Zn4Hg2Se2TeS3 (C2); SevenNet-0 (machine-learned potential) (remark: without LO-TO splitting); top zone-centre optical mode: 251 cm⁻¹